Simulation summary

HSE06@PBE gives ordered Si0.5Ge0.5 (Imm2, orthorhombic) (-2.25% biaxial (100) strain at constant perpendicular cell length) a calculated minimum direct band gap of 1.527 eV.
WC gives NbHfCN (R3m, rhombohedral) (-1.5% [0001] uniaxial strain, lateral dimensions fixed) a density of electronic states g(E) within roughly 0.2 eV on either side of the Fermi level of 0.333 states/eV per atom and a Fermi velocity averaged over the Fermi surface of 6.691 10⁵ m/s.
DFT-PBE predicts that AlMg14Sb (P-6m2, hexagonal) (-3.6% biaxial (10-10) strain at constant perpendicular cell length) (remark: doubtful) has a density of electronic states g(E) within roughly 0.4 eV on either side of the Fermi level of 0.371 states/eV per atom and an energy relative to the unstrained structure of 18.70 meV/atom.
DFT-PBEsol gives Ni6FeMn (P4/mmm, tetragonal) ((001)-plane biaxial strain: -1.2%) a net spin moment of 1.19 μB/atom.
PET-OMat-S (machine-learned potential) gives rhombohedral BiFeO3 (R3c) (remark: without LO-TO splitting) a highest Γ-point phonon frequency of 620 cm-1. When it is measured, the highest zone-centre phonon is 525 cm⁻¹ (rhombohedral R3c, bulk sample, E mode, Raman spectroscopy).
DFT (r2SCAN) gives ordered SrHf0.5Ti0.5O3 (I4/m, tetragonal) (remark: doubtful) a hole effective mass (harmonic mean over directions) of 1.845 m0.
PET-OMAD-S (machine-learned potential) gives Al3Sc2YN6 (C2/m, monoclinic) a lowest zone-center optical phonon frequency (negative if imaginary) of -109.5 cm-1.
PET-OMAD-S+D3(BJ) (machine-learned potential) gives a sheet of InSe (remark: without LO-TO splitting) a highest Γ-point phonon frequency of 230 cm-1.
PBE+D3(BJ) gives ordered In0.5Ga0.5Se0.5Te0.5 (P-3m1, trigonal) ((0001)-plane biaxial strain: -1%) (remark: doubtful: the gap is so narrow that the bands may be crossed or inverted) a calculated minimum direct band gap of 0.025 eV.
PET-OMat-S (machine-learned potential) predicts that HfTiSi2 (Pmmm) has a cell volume per atom of 16.2 A^3/atom.
DFT-PBEsol gives ordered Ge0.4Si0.6 (C2/m, monoclinic) ((001)-plane biaxial strain: +2.4%) a d_max from Si to its first coordination shell of 2.438 Å and a strain perpendicular to the (001) plane of -1.746 %.
GW (G₀W₀@PBE) predicts that Al4PSb3 (Pmm2) has a calculated minimum direct band gap of 1.254 eV.